Computed values

HSE06 ΔSCF on r²SCAN geometries run on underdense amorphous InGaZnO₄ of density 5.53 g/cm³, O atom (neighbours Zn at 1.95 Å (which has 4 O), Zn at 1.95 Å (4 O), Zn at 2.02 Å (4 O), Zn at 2.04 Å (4 O); 3.45 Å from the defect) at an O vacancy (charge 0; the missing O was bonded to 1 In, 1 Ga and 1 Zn; nearest metals Zn at 1.4 Å, Ga at 1.7 Å, In at 1.9 Å, Zn at 2.8 Å and Zn at 3.4 Å) (remark: not checked against measurements; a learned potential made the glass) finished: oxygen 1s core-level binding energy minus its mean value in the film without defects = -0.01 eV